With r²SCAN, we obtain for SrHfSi3O9 in P-6c2 an E_hull of 2 meV atom⁻¹, a cohesive energy per atom of 6.70 eV atom⁻¹, a crystallographic density D_x of 4.31 g/cm^3 and a ΔE_f with SOC of -3.292 eV atom⁻¹.
With r²SCAN, we obtain for purple plague (AuAl2) in Fm-3m a mean on-site force constant Φ_ii of Au of 155 N/m and a mean on-site force constant Φ_ii of Al of 106 N/m.
Calculations on GeSbF5 in P1 with r2SCAN+rVV10 yield a vibrational Helmholtz free energy at 50 K of 42 meV atom⁻¹, a vibrational Helmholtz free energy at 100 K of 37 meV atom⁻¹, a vibrational Helmholtz free energy at 200 K of 19 meV atom⁻¹, a vibrational Helmholtz free energy at 298 K of -9 meV atom⁻¹, a vibrational Helmholtz free energy at 600 K of -135 meV atom⁻¹ and a vibrational Helmholtz free energy at 1000 K of -360 meV atom⁻¹.
Calculations on Cd2Sn2As3P in C2 (at 300 K) with r2SCAN+rVV10 yield a grain-interior phonon thermal conductivity parallel to a at 100 nm grain size of 3.1 W m-1 K-1, a phonon thermal conductivity in the b direction inside one 100 nm grain of 3.3 W m-1 K-1 and a lattice thermal conductivity along the c axis within a single 100 nm grain of 3.1 W m-1 K-1.